## hexagonal MoS2(0001)/rhombohedral Sb2Te2Se(0001) interface
r²SCAN+rVV10 with HSE06 band edges results
ΔEv (MoS2 relative to Sb2Te2Se): -0.852 eV
ΔEc (MoS2 relative to Sb2Te2Se): 0.388 eV

## β-BeO2H2(011)/cubic LiBr(100) interface
r²SCAN+rVV10 with HSE06 band edges results
ΔEv (BeO2H2 relative to LiBr): -1.57 eV
ΔEc (BeO2H2 relative to LiBr): -0.105 eV

## Im-3m Na(111) on Cmcm Pd3Te2(021)
r²SCAN+rVV10 results
shortest nearest-neighbour distance across the interface: 2.77 angstrom

## hexagonal NbN(10-10)/rhombohedral B6As(10-11)
r²SCAN+rVV10 with HSE06 band edges results
remark: this method failed a lab check: a barrier's change between two metals on one substrate
n-SBH: 0.988 eV
p-SBH: 2.40 eV